Computed values

Calculations on Zn₃Ag₂Ba (space group P6/mmm) with r2SCAN yield a lightness (L*) of 88, a CIELAB a* of -2, a colour coordinate b* of 1 and a colour coordinate C* (CIELAB) of 3. Calculations on IrNbGe (space group Pnma) with r2SCAN yield a lightness (L*) of 79, a CIELAB a* of -1, a colour coordinate b* of 3 and a colour coordinate C* (CIELAB) of 3.